Simulation summary

Formula; Symmetry; Case; Functional; Remark; Result
GaInZnO4; R3m; Ti-on-In substitution, chemical potentials referenced to the elemental phases; rev-vdW-DF2 with HSE06 band edges; not checked against measurements; "defect formation enthalpy with the Fermi energy at midgap -4.72 eV; q minimizing the formation energy E_f(q) at E_F = E_g/2 above the VBM 1 e"
bare Ru(0001); -; "reaction HfCp(NMe2)3 → C11H22HfN3* + H* (by C-H scission; HfCp(NMe2)3 = (cyclopentadienyl)tris(dimethylamido)hafnium) at a full inhibitor layer of ethanol (bound by EtOH → C2H5O* + ½ H2; 5.7 per nm²), 1.57 nm² cell"; r2SCAN+rVV10; "an unconfirmed saddle; the inhibitors move aside, over an unknown barrier"; "Bader partial charge on the reacting Ru atom in the transition-state structure 0.06 e; Bader partial charge on the reacting C atom in the transition-state structure 0.39 e; Bader partial charge on the reacting H atom in the transition-state structure -0.18 e"
low quartz (SiO2); -; N-on-O substitution paired with a B-on-Si substitution, spin-1/2 center with charge +1 and roughly C1 symmetry; DD-PBE0 on HSE06 geometries; -; "spin population summed over all B atoms -0.01 electrons; spin population summed over all N atoms 0.70 electrons; spin population summed over all O atoms 0.30 electrons; spin population summed over all Si atoms 0.00 electrons"
hydroxylated MgO(111) substrate with 13.1 × 10¹⁴ bridging OH groups/cm²; -; "surface O atom (bonded to H and 3 Mg, and to Mg of the adsorbate; 0.1 Å above the adsorbate-free surface's top heavy atom; one of 2 alike) beside the adsorbed product of the step O-Mg(C5H5)* + H2O → O-Mg(OH)* + CpH (earlier: MgCp2 binds at O-H and loses Cp as CpH), θ = 1.09 nm⁻²"; PBEsol ΔSCF on r2SCAN+rVV10 geometries; "its lab check passed, but had no case like this; the product may have lower forms"; "binding energy E_b of the oxygen 1s level with respect to the vacuum level of the surface without adsorbates (calibrated to one measured line) 534.74 eV; O 1s relative binding energy (substrate line set to zero) 2.37 eV"
initially bare amorphous HfO2 surface after substitution of 2 Cl for each of 0.8 O atoms per nm²; -; reaction O(surface) + Cl2(g) → 2 Cl(surface) + 1/2 O2(g), in-plane supercell area: 1.20 nm2; HSE06//r2SCAN+rVV10; "not checked against measurements; one patch of a glass that a learned potential made"; mean reaction energy between zero coverage and this coverage -1.89 eV
slab of Si(111) whose top-layer atoms are each capped with one Cl; -; etch step (*Si)3SiCl + MeOH(g) → (*Si)3Si(OCH3) + HCl(g) (MeOH replacing Cl), lateral cell size: 1.15 nm²; HSE06-D3(BJ)//r2SCAN+rVV10 with a CCSD(T) cluster correction; not checked against measurements; "initial-state adsorption energy E_ad (negative for binding) -0.18 eV; ΔE_rxn with reactants and products at infinite separation 0.03 eV; energy change on forming the adsorbed products from the separated reactants -0.14 eV; energy required to desorb the volatile reaction product 0.17 eV"
bare Mo(110); -; N atom (bonded to 2 C, and to Mo of the surface) of intact adsorbed pyridine, coverage 0.89 per nm²; RPBE ΔSCF on r2SCAN+rVV10 geometries; not checked against measurements; core-level N 1s binding-energy shift (relative to N bonded to 2 C in gaseous pyridine, after adding the adsorbate-free surface's work function) -2.00 eV